Computed values

At the r2SCAN meta-GGA level, an In atom (bonded to 6 O; to 5 O without the defect; 2.60 Å from the defect) at interstitial H (charge +1; as a hydroxyl; nearest metals Zn at 2.5 Å, Ga at 2.5 Å, In at 2.6 Å, Zn at 2.6 Å and In at 2.9 Å) in amorphous InGaZnO4 (remark: such values missed their lab check, which had only other elements; a learned potential made the glass; includes a lasting rearrangement of the glass) shows a ¹¹⁵In C_Q of 364 MHz and a quadrupole asymmetry parameter η of 0.42.